Calculated properties

According to B3LYP, orthorhombic Ag4V2O7 (space group Pbca, no. 61) (geometry optimized with r2SCAN) (remark: it relaxed far from the starting structure) has a calculated band gap of 3.11 eV.